We ran DFT (PBEsol) on randomly placed Ag atoms on Ir sites in Ir (space group Fm-3m) (2.9 per 100 lattice sites) and found that its typical nearest-neighbor distance d(Ag–Ag) is 4.51 Å, its typical nearest-neighbor distance from Ag to Ir is 2.74 Å and its typical nearest-neighbor distance d(Ir–Ir) is 2.69 Å.